{"formula": "Ti3Sn", "sg": "Cmcm", "case": "-1.5% biaxial strain in the (001) plane", "xc": "r2SCAN+D3(BJ)", "mean density of states in a window of roughly ±0.2 eV centred on EF [states/eV per atom]": 0.841, "E(ε) − E(0) [meV per atom]": 6.702, "mean in-plane stress (negative in compression) [GPa]": -4.251}
{"formula": "ZrTiN2", "sg": "P3m1", "xc": "r2SCAN", "formation energy per atom [eV atom⁻¹]": -1.93}